Simulation summary

ordered TaAs1.25P0.75 in P1, #1 by HSE06 -> ΔE_mix vs. C2/m TaP2 and C2/m TaAs2 13.68 meV per atom